1. Co(CO)3(NO) adsorbed on the Si-terminated (111) face of CoSi2 after preadsorption of 2.7 N(CH3)2 species per nm², 1.12 nm² surface supercell: rev-vdW-DF2 r(Co–C) within the adsorbate 1.79 Å, r(C–O) within the adsorbate 1.15 Å, r(Co–N) within the adsorbate 1.66 Å, r(N–O) within the adsorbate 1.16 Å